Simulation summary

At the TASK level, B_Si associated with H near the interface between SiO2 and Si(001), model 3 (7.7 angstroms inside the silicon from interface 1) (remark: one site in one model; one charge is only metastable; the passivant doesn't stay bonded at the defect; its depth differs with its charge; the same calculation in HSE06 missed its lab check) shows an ε(-1/-2) − E_VBM, Si of 1.47 eV.